Formula  Symmetry  Case  Functional  Remark  Result  observed
La2NiPtO6  P21/c  neutral La vacancy, 40-atom cell, from the pure elements  r2SCAN+rVV10  doubtful: it includes the strain energy of another functional's geometry  formation enthalpy 12.10 eV  -
InGa₄As₅ (indium gallium arsenide)  I-4m2  neutral As-site vacancy (site 2 of 3), 30 atoms/cell  DFT-r2SCAN  -  calculated largest eigenvalue gap in the neighborhood of the Fermi level 0.331 eV; calculated highest occupied to lowest unoccupied eigenvalue gap 0.000 eV  Ga0.8In0.2As (alloy, F-43m): band gap = 1.13 eV (film, 300 K, direct; epitaxial single crystal on (100) GaAs, n = 1e17-1e18 cm-3, electroreflectance)
Ag₃O (silver oxide)  P-31m  neutral Ag-site vacancy, oxygen-rich, 24 atoms/cell  DFT-r2SCAN  -  formation enthalpy 1.20 eV  -
intermetallic Zr₃Pt₂AuAl₃  P31m  Pd substitutional on Pt, 1/6 substitution  DFT-r2SCAN  -  cell length a 6.849 Å; cell length c 3.997 Å; mean dopant-site bond length (CN = 9) 2.788 Å; volume change per atom 0.005 %  -
γ-nickel orthosilicate  -  C substitutional on O, 3.12% C doping  DFT-PBEsol  doubtful: the moment doesn't fit the electron count, so bands are partly filled on this k-mesh  total spin moment m_s of the cell 29.77 Bohr magnetons; max. atomic spin moment m_s 1.582 Bohr magnetons  -
intermetallic Ru₃PtGa₄(10-10) slab  R-3m  6.1 Å thick  SevenNet-l3i5 (machine-learned potential)  -  surface energy σ 1.81 J/m^2  -
BaSr₃Sb₂O  I4mm  -  DFT (LDA)  -  calculated largest eigenvalue gap in the neighborhood of the Fermi level 0.919 eV; calculated highest occupied to lowest unoccupied eigenvalue gap 0.919 eV  -
Ag₄SiGeSe₂Te₄  Cm  -  DFT-HSE06  -  mean separation ⟨d⟩ between germanium and its 4 closest neighbors 2.520 Å; mean separation ⟨d⟩ between silicon and its 4 closest neighbors 2.426 Å  -
CdHg3Se4  I-42m  I substituting for Se, 1 in 16  DFT (LDA)  doubtful: it includes the strain energy of another functional's geometry  substitutional energy -0.07 eV  -
intermetallic Ta₅Rh₄Pt  P4/mmm  -  MACE-MPA-0 (machine-learned potential)  -  lowest ω_opt(Γ) (< 0 if imaginary) 38.24 cm^-1  -
intermetallic CaRu₄Sn₆(001) slab  I-42m  4.9 Å thick  DFT-HSE06  doubtful  DOS within ~0.2 eV of E_F 0.517 states/eV per atom  -
YbNi₂B₂C (ytterbium nickel borocarbide)  I4/mmm  Ge substitutional on C, 1/5 substitution  DFT-r2SCAN  -  cell length a 3.581 Å; cell length c 10.28 Å; mean dopant-site bond length (CN = 2) 2.145 Å; volume change per atom 4.127 %  -